Computed values

- ordered Sn0.5Ge0.5O2 [Cmmm], H interstitial: DFT-HSE06 (+/0) charge transition level above the VBM 2.95 eV, (+/0) charge transition level below the CBM 0.02 eV
- Bi4V2O11 [P-1], vacant vanadium site: r²SCAN with HSE06 band edges number of singly occupied orbitals in the +1 charge state 0.00, number of singly occupied orbitals in the 0 charge state 1, number of singly occupied orbitals in the -1 charge state 2, number of singly occupied orbitals in the -2 charge state 1, number of singly occupied orbitals in the -3 charge state 0.00, number of singly occupied orbitals in the -5 charge state 0.00
- Sr3CaIr2O9(101) [P21/c], O termination above Sr3O and, on the other side, 3 O termination above CaIr2: DFT-r2SCAN surface energy averaged over both terminations 1.22 J m-2, average tensile surface stress (τ11 + τ22)/2 1.3 N/m
- Bi1.3La0.7Sn2O7 [Fd-3m], randomly mixed alloy: DFT-r2SCAN (remark: The cell didn't keep the structure that is given, since the atoms of one kind of site moved 0.31 Å together, so its values are those of a distorted form) atomic volume 14 Å3/atom
- CaAg2(CO3)2 [R-3], (0001) surface, ending in Ag over CO3, from the bulk band edges: DFT-HSE06 ionization energy 6.7 eV
- CaV0.375Ti0.625O3 [Pnma], random alloy: r²SCAN+U site-averaged size of the atomic-sphere spin moment on vanadium 0.76 μ_B
- K2NiF4-type Ca2SiO4 [I4/mmm]: r²SCAN with HSE06 band edges p-type Fermi-level pinning energy relative to the valence band maximum 0.82 eV, n-type Fermi-level limit below the conduction band edge 1.17 eV
- SrGaAlTe4 [P4/nbm], (210) surface, ending in Te over Te, Te, SrGaAl and Te, from the bulk band edges: DFT-HSE06 CBM depth below vacuum 4.2 eV
- Gd2NiO4(101) [I4/mmm], NiO termination above O, from the bulk band edges: DFT-HSE06 ionization energy 4.6 eV
- HfTa5C4(001) [C2/m], half a layer of Ta termination above Ta and C: DFT-r2SCAN surface relaxation Δz of the outer Ta atoms (relative to the slab center, outward positive) -0.18 angstrom
- BaNd2CoS5(102) [I4/mcm], Nd termination above S, from the bulk band edges: DFT-r2SCAN (remark: 4f levels left out) CBM depth below vacuum 3.8 eV
- Ti2PtAuAl2(10-12) [P-6m2], PtAl termination above Ti: DFT-r2SCAN E_vac − EF 4.3 eV